Simulation summary

Crystal; Symmetry; Theory; Electron effective mass [electron masses]
MnSc₂Se₂S₂; Cm; r²SCAN; 0.81
K₂SmTmTe₄; P2/m; r2SCAN+rVV10; 0.51
LaAg₂BiO₂Se₂; P4mm; r²SCAN; 0.21
AgRhSe₂; P6₃/mmc; r²SCAN; 0.26
LaY3V4O16; C222; r²SCAN; 1.30
Hg₄SiSe₆; Cc; r2SCAN+rVV10; 0.09
KV₃O₇; C2/m; r2SCAN+U; 7.30
CaB4O7; Pmn21; r²SCAN; 2.20